Computed values

When Pt<sub>4</sub>Ba<sub>3</sub>Sb<sub>4</sub> (space group Immm, #71) is calculated with r2SCAN+rVV10, the unscreened Drude plasma frequency ħω_p is 3.17 eV, the lowest unscreened intraband plasma energy over electric-field directions is 1.92 eV, the ħω of the lowest plasmon is 11.67 eV, the LSPR quality factor −ε′/ε″ (λ = 633 nm) is 0.24, the solar absorptance of an opaque sample is 49 % and the daylight transmission at 10 nm thickness is 41 %.
When ZnPdBa (space group P6<sub>3</sub>/mmc, #194) is calculated with r2SCAN meta-GGA, the unscreened Drude plasma frequency ħω_p is 4.14 eV, the lowest unscreened intraband plasma energy over electric-field directions is 3.39 eV, the ħω of the lowest plasmon is 6.20 eV, the LSPR quality factor −ε′/ε″ (λ = 633 nm) is 0.39, the solar absorptance of an opaque sample is 44 % and the daylight transmission at 10 nm thickness is 39 %.
When LaAgIn (space group P-62m) is calculated with r2SCAN meta-GGA, the unscreened Drude plasma frequency ħω_p is 2.68 eV, the lowest unscreened intraband plasma energy over electric-field directions is 2.21 eV, the ħω of the lowest plasmon is 11.31 eV, the LSPR quality factor −ε′/ε″ (λ = 633 nm) is 0.16, the solar absorptance of an opaque sample is 42 % and the daylight transmission at 10 nm thickness is 23 %.
We ran r2SCAN meta-GGA on Sn<sub>4</sub>Ni<sub>3</sub> (space group C2/m, #12) and found that its unscreened Drude plasma frequency ħω_p is 4.89 eV, its lowest unscreened intraband plasma energy over electric-field directions is 3.54 eV, its ħω of the lowest plasmon is 15.33 eV, its LSPR quality factor −ε′/ε″ (λ = 633 nm) is 0.06, its solar absorptance of an opaque sample is 40 % and its daylight transmission at 10 nm thickness is 22 %.
When NiPd3Te8 (space group C2/m) is calculated with r2SCAN+rVV10, the unscreened Drude plasma frequency ħω_p is 4.78 eV, the lowest unscreened intraband plasma energy over electric-field directions is 4.49 eV, the ħω of the lowest plasmon is 18.11 eV, the LSPR quality factor −ε′/ε″ (λ = 633 nm) is 0.98, the solar absorptance of an opaque sample is 27 % and the daylight transmission at 10 nm thickness is 22 %.
When Al<sub>20</sub>Ti<sub>2</sub>Pr (space group Fd-3m, #227) is calculated with r2SCAN meta-GGA, the unscreened Drude plasma frequency ħω_p is 3.11 eV, the ħω of the lowest plasmon is 15.89 eV, the LSPR quality factor −ε′/ε″ (λ = 633 nm) is 0.66, the solar absorptance of an opaque sample is 26 %, the daylight transmission at 10 nm thickness is 15 % and the average interband ε₂ between 800 and 2500 nm is 99.
When Ag<sub>2</sub>PdCa<sub>3</sub> (space group P4/mmm, #123) is calculated with r2SCAN meta-GGA, the unscreened Drude plasma frequency ħω_p is 5.59 eV, the lowest unscreened intraband plasma energy over electric-field directions is 5.37 eV, the ħω of the lowest plasmon is 10.34 eV, the LSPR quality factor −ε′/ε″ (λ = 633 nm) is 1.4, the solar absorptance of an opaque sample is 28 % and the daylight transmission at 10 nm thickness is 51 %.
When YNi3ZnB (space group P6/mmm) is calculated with r2SCAN meta-GGA, the unscreened Drude plasma frequency ħω_p is 3.78 eV, the lowest unscreened intraband plasma energy over electric-field directions is 3.18 eV, the ħω of the lowest plasmon is 13.89 eV, the LSPR quality factor −ε′/ε″ (λ = 633 nm) is 0.52, the solar absorptance of an opaque sample is 41 % and the daylight transmission at 10 nm thickness is 37 %.
We ran r2SCAN+rVV10 on TaTeSe (space group P21/m) and found that its unscreened Drude plasma frequency ħω_p is 3.67 eV, its lowest unscreened intraband plasma energy over electric-field directions is 2.02 eV, its ħω of the lowest plasmon is 19.60 eV, its solar absorptance of an opaque sample is 55 %, its daylight transmission at 10 nm thickness is 60 % and its hyperbolic bandwidth is 0.51 eV.
We ran r2SCAN meta-GGA on HfNbSn4 (space group I4/mcm) and found that its unscreened Drude plasma frequency ħω_p is 3.58 eV, its lowest unscreened intraband plasma energy over electric-field directions is 3.01 eV, its ħω of the lowest plasmon is 15.70 eV, its solar absorptance of an opaque sample is 43 %, its daylight transmission at 10 nm thickness is 20 % and its hyperbolic bandwidth is 0.00 eV.
We ran r2SCAN+rVV10 on SrAgTe2 (space group I4/mmm) and found that its unscreened Drude plasma frequency ħω_p is 4.38 eV, its lowest unscreened intraband plasma energy over electric-field directions is 0.08 eV, its ħω of the lowest plasmon is 1.92 eV, its width of the transparent window on the high-energy side of the plasmon is 0.00 eV, its solar absorptance of an opaque sample is 55 % and its daylight transmission at 10 nm thickness is 75 %.
We ran r2SCAN meta-GGA on Ru2CrSb (space group Fm-3m) and found that its unscreened Drude plasma frequency ħω_p is 2.66 eV, its ħω of the lowest plasmon is 9.11 eV, its solar absorptance of an opaque sample is 48 %, its daylight transmission at 10 nm thickness is 16 % and its average interband ε₂ between 800 and 2500 nm is 18.